DFT results

| formula | symmetry | case | method | calculated band gap E_g [eV] |
|---|---|---|---|---|
| SnSi2Ge3 | I-4m2 | +1.5% biaxial strain in the (001) plane | PBE0 | 1.29 |